Calculated properties

α-cristobalite SiO2(101) with 4.9 single silanols per nm², reaction O-BEt2* + NH3 → O-BEt(NH2)* + C2H6 (co-reactant's ligand exchange; following O-H* + BEt3 → O-BEt2* + C2H6; the grafted B is bonded to one O of the surface), 1.63 nm² cell | r2SCAN+rVV10 | d(B–N) of the new bond in the product: 1.42 Å | d(H–O) of the new bond in the product: 0.98 Å
amorphous Ga-Zn oxide (Ga:Zn = 2:1), O atom (bonded to 3 Ga and 1 Zn; 2.60 Å from the defect) at an O vacancy (charge 0; the missing O was bonded to 2 Ga and 1 Zn; nearest metals Ga at 1.5 Å, Ga at 1.5 Å, Zn at 2.3 Å, Ga at 2.9 Å and Ga at 3.3 Å) | HSE06 on r2SCAN geometries (remark: such values missed their lab check; a learned potential made the glass) | electric quadrupole coupling constant C_Q of the O-17 nucleus: 4.45 MHz
a free-standing (110) film of 4 cation layers cut from polar orthorhombic (Pca21) HfO2, polar axis c, bare | LDA on r2SCAN+rVV10 geometries (remark: not checked against measurements; it may have no barrier to the lower form; only metastable) | E_surf (mean of both faces): 1.79 J m⁻² | ΔE vs. bulk monoclinic (P21/c): 1070.1 meV per cation | absolute value of the vacuum-level discontinuity across the film: 0.00 eV
alpha-Bi2Se3, Ti at the Bi position (Ti_Bi), with the pure elements as reservoirs | r2SCAN+rVV10 with HSE06 band edges (remark: not checked against measurements) | formation energy (E_F = E_g/2): -2.13 eV | defect charge state q (E_F at midgap): 1 e
bare Al(111), reaction SiH3* → SiH2* + H* (further dissociation; following SiH4 → SiH3* + H*; the grafted Si is bonded to one Al of the surface), 1.10 nm² cell | RPBE//r2SCAN+rVV10 (remark: not checked against measurements; other bonds change too) | ΔE_rxn: 0.08 eV
α-AlF3(01-12) with one added AlF3 unit, ligand transfer F* + AlCl(CH3)2 → CH3* + AlFCl(CH3), which hands CH3 to the added Al atom (originally bonded to 5 F; already with 1 CH3 in place of as many F), 1.92 nm² cell | HSE06-D3(BJ)//r2SCAN+rVV10 (remark: not checked against measurements) | pre-reaction adsorption energy, negative for a bound state: -2.17 eV | ΔE (separated reactants → separated products): 0.38 eV | ΔE from separated reactants to adsorbed products, prior to desorption: -2.52 eV | desorption energy of the volatile product: 2.89 eV
CH3CH2I* dissociation to CH3CHI* + H* on CH2CHCHCH2/Ru(0001) with 2.0 CH2CHCHCH2 species/nm², 1.02 nm² cell | RPBE//rev-vdW-DF2 (remark: only an estimate, as no saddle converged; the clean surface's value is doubtful; further bonds break past the saddle; the top lies below the separated reactants or products) | transition-state energy relative to that on the clean surface, both referenced to the gas phase: 0.73 eV
a-Si2N2O (1.7 NH2 nm⁻², 3.4 OH nm⁻², 3.4 NH nm⁻²), etch step (*N)(*O)2Si(OH) + H2O(g) + H2O(g) → (*O)2Si(OH)2 + *NH + H2O(g) (H2O breaking the Si-N back bond, with a second H2O as the proton's relay), at the Si that starts bonded to O at 1.62, O at 1.63, O at 1.63 and N at 1.71 Å, whose 1.71 Å bond breaks, 1.18 nm² cell | rev-vdW-DF2//r2SCAN+rVV10 (remark: not checked against measurements; one patch of a glass that a learned potential made; one site of one small amorphous model; the surface is metastable, as it has a lower form) | energy of co-adsorption of both molecules prior to reaction (exothermic negative): -1.49 eV | reaction energy E_rxn (separated reactants to separated products, best of the sites sampled): -0.27 eV
Ge(100)-(2×1), with one OH and one H on each dimer, and every OH on the same side of the row, after replacing 0.8 OH per nm² by F, reaction OH(surface) + 1/2 F2(g) → F(surface) + 1/2 O2(g) + 1/2 H2(g), 1.28 nm² cell | RPBE//r2SCAN+rVV10 (remark: r2SCAN+rVV10 missed its lab check on metals) | average ΔE of reaction over the coverage range from zero to the present coverage: -0.67 eV
amorphous oxide of In and Ga in the atomic ratio 2:1, In atom (bonded to 5 O; to 6 O without the defect; 3.95 Å from the defect) at an O vacancy holding one H (charge +1; as H on metal; the missing O was bonded to 4 In; nearest metals In at 2.2 Å, In at 2.2 Å, In at 2.5 Å, In at 2.6 Å and Ga at 3.6 Å) | DFT-r2SCAN (remark: not checked against measurements; a learned potential made the glass; without the cell's charged background, about 0.2 eV higher per unit of positive charge; with the core hole its sign may differ) | initial-state contribution to the In 1s binding energy shift from the average over In atoms in the defect-free film: 0.00 eV | In 1s binding energy shift without final-state effects, relative to the same atom in the absence of the defect: 0.06 eV
bare (100) face of TiN, Cl atom (bonded to Si) of intact adsorbed SiH3Cl, coverage 0.86 per nm² | r2SCAN ΔSCF on r2SCAN+rVV10 geometries (remark: not checked against measurements; at best metastable, as a reacted form is lower) | Cl 2p3/2 BE shift, initial-state part (adsorbate-free surface WF added, reference: Cl bonded to Si in gas-phase SiH3Cl): -2.15 eV
interstitial Co in amorphous TeO2, charge +3, mean over cells' lowest sites | DFT-r2SCAN (remark: a learned potential made the glass) | Q_B(Co): 1.56 e | net spin moment: 3 μB
an adlayer of N(CH3)2 on Al-terminated D023-ZrAl3(110), 1.47 nm² cell | RPBE//rev-vdW-DF2 (remark: not checked against measurements) | integral formation energy per adsorbate at 4.8 nm⁻² coverage, vs. CH4(g), NH3(g) and H2(g): 2.14 eV | integral formation energy per adsorbate at 5.4 nm⁻² coverage, vs. CH4(g), NH3(g) and H2(g): 2.42 eV | integral formation energy per adsorbate at 6.1 nm⁻² coverage, vs. CH4(g), NH3(g) and H2(g): 2.82 eV
a-InGaZnO (In:Ga:Zn = 1:3:2), O atom (neighbours Ga at 1.86 Å (which has 4 O), Ga at 1.96 Å (5 O), Ga at 1.98 Å (4 O); 5.26 Å from the defect) at an O vacancy (charge +1; the missing O was bonded to 3 Ga; nearest metals Ga at 2.1 Å, Ga at 2.5 Å, Ga at 2.6 Å, Zn at 2.7 Å and Ga at 3.5 Å) | HSE06 on r2SCAN geometries (remark: a learned potential made the glass; this form is never the stable one in HSE06) | s-orbital spin population in the atom's PAW sphere: 0.010 electrons | atomic p spin population (PAW sphere): 0.094 electrons
hexagonal La2O3 with a bare (0001) surface, F atom (bonded to 3 La of the surface; F-surface La 2.46 to 2.59 Å) of reacted XeF2 (split into Xe (on La) and 2 × F (on La)), coverage 0.83 per nm² | HSE06 ΔSCF on r2SCAN+rVV10 geometries (remark: not checked against measurements; other products may be lower; a little less sure, as it converged slowly) | F 1s XPS chemical shift referenced to the F atom bonded to Xe in the free XeF2 molecule: -2.19 eV
zinc-blende GaSb (space group F-43m), Si on Sb's site next to Te on Sb's site, charge 0, Cs symmetry, atom: the defect's Si, with 4 Ga as neighbours | DFT-r2SCAN | highest single-atom vibrational wavenumber with all other atoms frozen: 328 cm-1 | ν̃_E (intermediate-stiffness axis, all other atoms fixed): 326 cm-1 | lowest vibrational wavenumber from the single-atom partial Hessian (all other atoms frozen): 312 cm-1
CH3OH* → CH3O* + H* on Rh(211) with 1.7 hfac ligands per nm² preadsorbed, 1.78 nm² cell, hfac: hexafluoroacetylacetonate | harmonic transition-state theory on RPBE//rev-vdW-DF2 (remark: the layer has a lower arrangement that the search missed; the search may have missed a lower arrangement of the layer) | log₁₀ of the forward rate constant k_f (s⁻¹) at 200 °C: 4.3 | log₁₀ of the forward rate constant k_f (s⁻¹) at 300 °C: 5.8 | log₁₀ of the forward rate constant k_f (s⁻¹) at 400 °C: 7.0 | 300 °C reverse rate constant per site at unit coverages, log10(k/s⁻¹): 3.0
bare Ta(110), ordered monolayer of the phosphonic acid C6H2F5O3P (R-PO(OH)2 → RPO3H* + ½ H2, R = pentafluorophenyl), 4.35 molecules per nm², 2 per cell | rev-vdW-DF2 (remark: not checked against measurements) | average reaction energy per adsorbate (uncoated surface and gas as reference, negative = favourable): -3.29 eV | area-normalized reaction energy with respect to the uncoated substrate and the vapor (negative values favorable): -14.3 eV/nm² | work function Φ of the uncoated substrate: 4.98 eV
Si (space group Fd-3m, cubic), Ru on Si's site at the Lomer edge dislocation, Burgers vector 1/2⟨110⟩, line along ⟨110⟩, glide plane (001), core structure: 5/7 ring, one defect per 15.4 Å of line | DFT-r2SCAN (remark: the crystal between the cell's cores is strongly sheared) | shortest interatomic distance from Ru in the bulk crystal (charge state 0): 2.31 Å | q_Löwdin(Ru), bulk, defect charge 0: 0.07 e | relaxation volume Ω_rel in the bulk for charge state 0: -2.9 Å³
elementary step SiH3N(CH3)2* → N(CH3)2* + SiH3* on the Si-terminated C54-TiSi2(111) slab bearing 5.9 I per nm², 1.36 nm² cell | harmonic transition-state theory on RPBE//rev-vdW-DF2 (remark: an adsorbed state may be short-lived; the layer has a lower arrangement that the search missed; the surface itself rearranges; may be too fast, as any rise to the separated fragments isn't counted; the reactant is unbound in this method, so this means little) | log₁₀ of the forward rate constant k_f (s⁻¹) at 200 °C: -6.3 | log₁₀ of the forward rate constant k_f (s⁻¹) at 300 °C: -3.5 | log₁₀ of the forward rate constant k_f (s⁻¹) at 400 °C: -1.6
clean β-Ga2O3(010) surface, O atom (bonded to Mo, and to Ga of the surface) of intact adsorbed MoO2Cl2, coverage 0.73 per nm² | HSE06 ΔSCF on r2SCAN+rVV10 geometries (remark: its lab check passed, but had no case like this; the surface is metastable, as it has a lower form; at best metastable, as a reacted form is lower; less sure, as electrons probably drifted into a level that the hole pulls down) | O 1s core ionization energy (relative to the vacuum level of the surface with no adsorbate, calibrated using one experimental peak): 536.98 eV | ΔE_B(O 1s) relative to the substrate line: 0.69 eV
dimer-reconstructed Si0.5Ge0.5(100) bearing OH on Si and H on Ge in all dimers, in an alternating left-right pattern along the row, Zn atom (in C2H5Zn; bonded to C, and to O and Ge of the surface) of reacted ZnEt2 (split into C2H5Zn (on Ge and O) and C2H5 (on Si)), coverage 0.82 per nm² | r2SCAN on r2SCAN+rVV10 geometries (remark: one random arrangement of the alloy; other products may be lower) | Bader effective charge of zinc in the ground state: 0.68 e | Bader charge of Zn with the core hole (hole charge included): 1.07 e | extra electrons in the adsorbate's Bader volumes with the core hole relative to the ground state (overestimate of charge transfer): 0.43
polar orthorhombic (Pca21) HfO2 with Ba on 6.25% of the cation sites and Ta on 12.5% of the cation sites, stress-free, one quasi-random Hf26Ta4Ba2O64 cell, single domain, axis 1 the long one and 3 along the polarization as counted from fluorite | DFT-r2SCAN (remark: not checked against measurements) | piezoelectric charge constant d33: -1.7 pm/V | piezoelectric charge constant d31: -8.2 pm/V | piezoelectric charge constant d32: -3.2 pm/V | piezoelectric charge constant d15: -6.4 pm/V | piezoelectric charge constant d24: 5.0 pm/V | d33,f with in-plane substrate clamping, along c: -4.69 pm/V
bare WC(0001), ending in W, ordered monolayer of the thiol C18H38S (R-SH → RS* + ½ H2, R = octadecyl), 3.9 molecules per nm², 2 per cell | rev-vdW-DF2 (remark: this kind of calculation missed its lab check; such changes were mostly too negative) | overlayer-induced change in work function ΔW: -2.18 eV